| Crystal | Space group | Theory | Result |
|---|---|---|---|
| Sr2Cu2IrO5 | P-1 | r²SCAN | formation energy per atom -1.61 eV atom⁻¹ |
| SnRhGaFe₂Mn₇Mg₁₁Ge₇O₄₀ | R3m, #160 | r²SCAN+U | volume per atom 10.6 Å^3/atom |
| zinc hafnium molybdenum oxide (ZnHfMoO₆) | P-42₁m, #113 | r²SCAN | formation energy per atom -2.51 eV atom⁻¹ |
| sodium nickel hydride (Na₂NiH₆) | Fm-3m, #225 | r²SCAN | K0 27 GPa |